Calculations on PbBrF (space group Pnma) with DD-r2SCANH with spin-orbit coupling yield a calculated band-gap energy of 4.58 eV.
Calculations on ordered GeTe0.75S0.25 (space group R-3m) (temperature: 600, bands: hse06, carriers: electrons, doping: 19) with AMSET without the carriers' screening of phonons (r2SCAN's bands fitted to HSE06's, with spin-orbit coupling) yield a relative contribution of polar optical phonons to electron scattering in the pure crystal at 600 K of 82 %, an inverse electron lifetime due to polar phonons in the impurity-free crystal at 600 K of 37.7 per ps, a σ (AMSET, ne = 10¹⁹ cm⁻³, T = 600 K) of 157 S/cm and a Seebeck coefficient calculated with AMSET at 600 K and an electron concentration of 10¹⁹ cm⁻³ of -335 μV K⁻¹.